Calculated properties

According to DFT-PBEsol, neutral antisite silver on the platinum sublattice (AgPt) in PtAu₄Ag (Cmc2₁) (36-atom simulation cell, with respect to the elemental phases) (remark: doubtful) has a defect formation energy of -0.22 eV. According to DFT-r2SCAN, a neutral Co-on-Rh antisite (next to 2 Co and 10 Rh) in Rh7Co (Fm-3m) (32-atom cell, Rh-rich) (remark: not the ground state) has a defect formation energy of 0.18 eV. At the PET-OMat-S (machine-learned potential) level, a neutral Au vacancy in Ti4AuAg (P4/mmm) (24-atom cell, from the pure elements) shows a defect formation energy of 2.04 eV. At the BEEF-vdW level, a neutral barium vacancy defect (VBa) in Ba₂Pd₄GaSb₃ (P4̄m2) (30-atom simulation cell, with respect to the elemental phases) (remark: doubtful: it includes the strain energy of another functional's geometry) shows a defect formation energy of 3.35 eV. According to DFT-r2SCAN, a neutral Te vacancy in FrRb3Te2 (P-4m2) (24-atom cell, from the pure elements) has a defect formation energy of 3.98 eV. According to PET-MAD-S 1.6 (machine-learned potential), a neutral Ge interstitial in Si3CGe2 (P3m1) (24-atom cell, from the pure elements) (remark: doubtful: the cells may differ in a second way, such as a distortion that only some of them made, so their differences needn't come from the stated change) has a defect formation energy of 1.36 eV. According to rMS-RPBEl, a neutral Ni vacancy in Ni3Bi2Se2 (I213) (28-atom cell, from the pure elements) (remark: doubtful: it includes the strain energy of another functional's geometry) has a defect formation energy of 0.42 eV. At the PBEsol+D3 level, a neutral phosphorus vacancy defect (VP) (next to 3 Al and 1 Ga) in GaAl₂P₃ (P3m1) (24-atom simulation cell, with respect to the elemental phases) (remark: doubtful: it includes the strain energy of another functional's geometry) shows a defect formation energy of 3.92 eV.